DFT results

Compound  Symmetry  System  Method  Remark  N_unpaired (excluding 4f, q = +4)  N_unpaired (excluding 4f, q = +3)  N_unpaired (excluding 4f, q = +2)  N_unpaired (excluding 4f, q = +1)  N_unpaired (excluding 4f, q = 0)  N_unpaired (excluding 4f, q = -1)
Dy2O3  Ia-3  Re atom occupying a Dy lattice site, at the 8a Wyckoff position with 6 O nearest neighbours, average distance 2.28 Å  r²SCAN  the spin is unsure  0.0  1  2  3  2  1